Computed values

We ran DFT-PBE on Pb₂SnTi₃O₉ (P4/mmm, #123) (remark: doubtful) and found that its CBM effective mass is 0.66 m_e.
We ran DFT-PBEsol on CdZnTe2 (Pmm2) (+1.5% biaxial strain in the (001) plane, other dimensions held) and found that its CBM effective mass is 0.05 m_e.
We ran DFT-PBEsol on Li₂Si₂O₅ (Ccc2, #37) (+3% biaxial strain in the (001) plane) and found that its CBM effective mass is 0.55 m_e.
We ran revPBE on ordered Cs₀.₅K₀.₅F (R3̄m, #166) (on the lattice of CsAgF2) and found that its CBM effective mass is 0.46 m_e.
We ran DFT-PBEsol on HgIn₂S₄ (I4̄, #82) and found that its CBM effective mass is 0.15 m_e.
We ran DFT-PBE on ordered Ge₀.₅Si₀.₅C (P4̄m2, #115) (-2.25% biaxial strain in the (001) plane) and found that its CBM effective mass is 0.31 m_e.
We ran DFT-PBE on ordered Ga₁.₅Al₀.₅O₃ (Cm, #8) (+3% shear strain between [100] and [010]) and found that its CBM effective mass is 0.26 m_e.
We ran GLLB-SC on ZnGa₂Se₄ (I4̄, #82) (on the lattice of CdGa2Se4) and found that its CBM effective mass is 0.16 m_e.